Computed values

We ran r2SCAN on the Sr–Ta complex (Sr$_{Hf}$–Ta$_{Hf}$) in HfZrO$_{4}$ [No. 7] (polar orthorhombic phase, Hf and Zr in alternate (001) planes, charge -1, atom: Sr with 8 O at 2.26 to 3.08 Å, part of the defect) and found that its ground-state partial charge on strontium from Bader analysis is 1.59 e.